Al2NiHf3N in Fd-3m; r2SCAN meta-GGA; states at the Fermi level per eV per atom of its element (Hf 5d) 0.39; states at the Fermi level per eV per atom of its element (Ni 3d) 0.15; states at the Fermi level per eV per atom of its element (Al 3p) 0.075; states at the Fermi level per eV per atom of its element (N 2p) 0.031
SnTa4C2As in P-6m2; r2SCAN meta-GGA; states at the Fermi level per eV per atom of its element (Ta 5d) 0.57; states at the Fermi level per eV per atom of its element (Sn 5s) 0.036; states at the Fermi level per eV per atom of its element (Sn 5p) 0.25; states at the Fermi level per eV per atom of its element (C 2p) 0.092; states at the Fermi level per eV per atom of its element (As 4s) 0.016; states at the Fermi level per eV per atom of its element (As 4p) 0.14
BaMgAl2Si in Imm2; r2SCAN meta-GGA; states at the Fermi level per eV per atom of its element (Ba 5d) 0.27; states at the Fermi level per eV per atom of its element (Al 3p) 0.23; states at the Fermi level per eV per atom of its element (Si 3p) 0.17
Ag6MgGe in P4/mmm; r2SCAN meta-GGA; states at the Fermi level per eV per atom of its element (Ag 4d) 0.049; states at the Fermi level per eV per atom of its element (Ge 4s) 0.11; states at the Fermi level per eV per atom of its element (Ge 4p) 0.65
Bi3ZnZr5 in P63/mcm; r2SCAN meta-GGA; states at the Fermi level per eV per atom of its element (Zr 4d) 0.65; states at the Fermi level per eV per atom of its element (Zn 3d) 0.015; states at the Fermi level per eV per atom of its element (Bi 6s) 0.016; states at the Fermi level per eV per atom of its element (Bi 6p) 0.070
Pd2CoSc4 in R-3m; r2SCAN meta-GGA; states at the Fermi level per eV per atom of its element (Sc 3d) 0.46; states at the Fermi level per eV per atom of its element (Co 3d) 0.19; states at the Fermi level per eV per atom of its element (Pd 4d) 0.098
In2PdBaGe in I4mm; r2SCAN meta-GGA; states at the Fermi level per eV per atom of its element (Ba 5d) 0.37; states at the Fermi level per eV per atom of its element (Pd 4d) 0.21; states at the Fermi level per eV per atom of its element (In 5s) 0.10; states at the Fermi level per eV per atom of its element (In 5p) 0.30; states at the Fermi level per eV per atom of its element (Ge 4s) 0.022; states at the Fermi level per eV per atom of its element (Ge 4p) 0.43
Al9Pd2Sr in P6/mmm; r2SCAN meta-GGA; states at the Fermi level per eV per atom of its element (Sr 4d) 0.40; states at the Fermi level per eV per atom of its element (Pd 4d) 0.17; states at the Fermi level per eV per atom of its element (Al 3p) 0.19
Cu2Pt5Pd2 in C2/m; r2SCAN meta-GGA; states at the Fermi level per eV per atom of its element (Pd 4d) 1.25; states at the Fermi level per eV per atom of its element (Pt 5d) 1.38; states at the Fermi level per eV per atom of its element (Cu 3d) 0.47
Ag6InO8Cl in Fm-3m; r2SCAN meta-GGA; states at the Fermi level per eV per atom of its element (Ag 4d) 0.55; states at the Fermi level per eV per atom of its element (In 5s) 0.00; states at the Fermi level per eV per atom of its element (In 5p) 0.069; states at the Fermi level per eV per atom of its element (Cl 3p) 0.12; states at the Fermi level per eV per atom of its element (O 2p) 0.51
LaCuAl2 in Cmcm; r2SCAN meta-GGA; states at the Fermi level per eV per atom of its element (La 5d) 1.11; states at the Fermi level per eV per atom of its element (La 4f) 0.073; states at the Fermi level per eV per atom of its element (Cu 3d) 0.13; states at the Fermi level per eV per atom of its element (Al 3p) 0.48
MgFeRhPt in F-43m; r2SCAN meta-GGA; states at the Fermi level per eV per atom of its element (Fe 3d) 1.36; states at the Fermi level per eV per atom of its element (Rh 4d) 0.92; states at the Fermi level per eV per atom of its element (Pt 5d) 0.60